DFT results

MgB4O7 (P6122) was studied in r2SCAN+rVV10, where its V/N equals 8 Å³ per atom.
triclinic TaFeAl2 (P1) was studied in r2SCAN meta-GGA, where its E_f equals -0.3 eV/atom.
orthorhombic MgPtSn2 (Imm2) was studied in r2SCAN meta-GGA, where its E_f equals -0.4 eV/atom.
Within DFT (PBEsol), tetragonal Ba3Fe2ZrTi2Ge2N6 (P4/nmm) (remark: the magnetic order is undecided) is found to have a magnetic moment per atom of 0.2 μB per atom.